Computed values

We ran r2SCAN+rVV10//rev-vdW-DF2 on Ru(CH3C(O)CHC(CH2)O)(acac)(ads) → Ru(acac)(ads) + CH3C(O)CHC(CH2)O(ads) on Ru(10-11) (acac: acetylacetonate) (remark: this method puts whole depositions too far uphill; close to its periodic image, so may depend on the cell's size) and found that its reaction energy with each species adsorbed separately is -0.37 eV.
When the bond scission of adsorbed CH3CHCH2 that gives CH2CHCH2* and H* on molybdenum (111) is calculated with optB88-vdW//rev-vdW-DF2 (remark: not checked against measurements), the reaction energy with each species adsorbed separately is -0.28 eV.